## BaOs$_{2}$O$_{8}$ (C2/m)
r2SCAN+rVV10 results
formation energy: -1.5 eV/atom

## Sc$_{2}$Zn$_{3}$Ga$_{2}$ (C2/m)
DFT-r2SCAN results
states at the Fermi level: 0.40 per eV per atom

## HfMn3Rh4 (Im-3m)
DFT-r2SCAN results
states at Fermi level with spin-orbit coupling: 0.49 per eV per atom
cohesive energy with spin-orbit coupling: 5.25 eV/atom

## Hf$_{3}$Tc$_{2}$In (P4/mmm)
DFT-r2SCAN results
states at the Fermi level per eV per atom of its element (Hf 5d): 0.49
states at the Fermi level per eV per atom of its element (Tc 4d): 0.32
states at the Fermi level per eV per atom of its element (In 5s): 0.011
states at the Fermi level per eV per atom of its element (In 5p): 0.25